Computed values

At the ωB97M-V//r2SCAN+rVV10 level, the reaction Ni(CO)4 → Ni(CO)3* + CO (neutral ligand's displacement) on hydroxylated α-Al2O3(0001), with 15.3 bridging OH per nm² (1.37 nm² cell) (remark: not checked against measurements) shows a binding energy before reaction (negative if bound) of -0.50 eV, a reaction energy after desorption of the gaseous product, relative to the separated reactants of 0.17 eV, a reaction energy excluding product desorption (separated reactants to adsorbed products) of 0.10 eV and an energy needed to release the adsorbed product into the gas phase of 0.07 eV. At the RPBE//r2SCAN+rVV10 level, the reaction GeH3Cl(g) → GeH3* + Cl* (dissociative adsorption) at two neighbouring rebonded atoms at a step's foot (bare Si and bare Si) on otherwise hydrogen-covered silicon (001)-(2×1) surface with SB steps in the rebonded configuration (4.73 nm² cell) (remark: not checked against measurements) shows a binding energy before reaction (negative if bound) of 0.04 eV and a reaction energy from separated reactants to product of -2.38 eV. According to r2SCAN+rVV10, the ligand transfer F* + Si(CH3)3(NMe2) → NMe2* + SiF(CH3)3, which hands NMe2 to a top Hf atom (originally bonded to 6 F) on HfF4 (amorphous) (1.39 nm² cell) (remark: not checked against measurements; one site of one small amorphous model) has an initial-state adsorption energy E_ads (negative values indicate binding) of -1.72 eV, a ΔE_r from isolated reactants to desorbed products of -0.25 eV, an E(adsorbed products) − E(separated reactants) of -1.06 eV and an energy of the desorbed gaseous product relative to its adsorbed state of 0.81 eV. According to RPBE//r2SCAN+rVV10, the reaction MoCl5 → MoCl4* + Cl* (dissociative adsorption) on bare Ni(111) (0.83 nm² cell) (remark: not checked against measurements) has a binding energy before reaction (negative if bound) of -1.63 eV, a reaction energy from separated reactants to product of -1.56 eV and a best-site reaction energy, separated reactants to product (best of the sites found) of -1.77 eV.